{"compound": "Ti₄AlCN₂", "space_group": "P6₃/mmc", "method": "DFT-r2SCAN", "average Bader volume of Ti [Å^3]": 8.9, "average Bader volume of Al [Å^3]": 21.0, "average Bader volume of C [Å^3]": 12.1, "average Bader volume of N [Å^3]": 11.3}
{"compound": "NaBaH", "space_group": "P4/nmm", "method": "r2SCAN+rVV10", "average Bader volume of Na [Å^3]": 49.3, "average Bader volume of Ba [Å^3]": 38.2, "average Bader volume of H [Å^3]": 14.7}
{"compound": "CaMg₂As₂", "space_group": "P3̄m1", "method": "DFT-r2SCAN", "average Bader volume of Ca [Å^3]": 14.5, "average Bader volume of Mg [Å^3]": 6.8, "average Bader volume of As [Å^3]": 44.2}
{"compound": "BaCaF₄", "space_group": "I4₁/amd", "method": "DFT-r2SCAN", "average Bader volume of Ba [Å^3]": 23.3, "average Bader volume of Ca [Å^3]": 12.1, "average Bader volume of F [Å^3]": 15.6}
{"compound": "Ba₂RhF₈", "space_group": "C2/m", "method": "DFT-r2SCAN", "average Bader volume of Ba [Å^3]": 24.5, "average Bader volume of Rh [Å^3]": 10.6, "average Bader volume of F [Å^3]": 16.2}
{"compound": "BaAgNbSe4", "space_group": "P21/m", "method": "r2SCAN+rVV10", "average Bader volume of Ag [Å^3]": 21.8, "average Bader volume of Ba [Å^3]": 28.3, "average Bader volume of Nb [Å^3]": 15.0, "average Bader volume of Se [Å^3]": 33.8}
{"compound": "C₁₂H₈N₄O₁₄Pr₂", "space_group": "C2/c", "method": "r2SCAN+rVV10", "average Bader volume of Pr [Å^3]": 16.7, "average Bader volume of C [Å^3]": 7.2, "average Bader volume of O [Å^3]": 16.6, "average Bader volume of N [Å^3]": 14.6, "average Bader volume of H [Å^3]": 3.0}
{"compound": "Sr₆NiRu₂O₁₂", "space_group": "C2/m", "method": "r2SCAN+U", "average Bader volume of Sr [Å^3]": 16.4, "average Bader volume of Ni [Å^3]": 8.1, "average Bader volume of Ru [Å^3]": 9.4, "average Bader volume of O [Å^3]": 13.5}
{"compound": "BaCdBi₂", "space_group": "I4/mmm", "method": "r2SCAN+rVV10", "average Bader volume of Ba [Å^3]": 28.9, "average Bader volume of Cd [Å^3]": 23.7, "average Bader volume of Bi [Å^3]": 40.5}
{"compound": "Gd₂VO₄(AsO₄)", "space_group": "I4̄m2", "method": "DFT-r2SCAN", "average Bader volume of Gd [Å^3]": 13.9, "average Bader volume of V [Å^3]": 7.5, "average Bader volume of As [Å^3]": 7.7, "average Bader volume of O [Å^3]": 15.1}
{"compound": "V₂MnB₂", "space_group": "Immm", "method": "DFT-r2SCAN", "average Bader volume of V [Å^3]": 9.1, "average Bader volume of Mn [Å^3]": 10.8, "average Bader volume of B [Å^3]": 9.4}
{"compound": "Au₂Se", "space_group": "P4/nmm", "method": "r2SCAN+rVV10", "average Bader volume of Au [Å^3]": 23.8, "average Bader volume of Se [Å^3]": 24.3}
{"compound": "Ag₃InBr₈", "space_group": "C2/m", "method": "r2SCAN+rVV10", "average Bader volume of Ag [Å^3]": 18.5, "average Bader volume of In [Å^3]": 15.2, "average Bader volume of Br [Å^3]": 32.7}
{"compound": "Sc₃Ru₂Si₃", "space_group": "Cmcm", "method": "DFT-r2SCAN", "average Bader volume of Sc [Å^3]": 11.3, "average Bader volume of Ru [Å^3]": 21.9, "average Bader volume of Si [Å^3]": 18.9}
{"compound": "Mn2AmCmO6", "space_group": "Pmn21", "method": "r2SCAN+U", "average Bader volume of Mn [Å^3]": 7.7, "average Bader volume of Am [Å^3]": 16.7, "mean atomic basin volume of curium from Bader analysis [Å^3]": 16.3, "average Bader volume of O [Å^3]": 11.9}
{"compound": "YAgGa₂Al₂", "space_group": "P3̄m1", "method": "DFT-r2SCAN", "average Bader volume of Y [Å^3]": 16.1, "average Bader volume of Ag [Å^3]": 21.1, "average Bader volume of Ga [Å^3]": 25.2, "average Bader volume of Al [Å^3]": 11.7}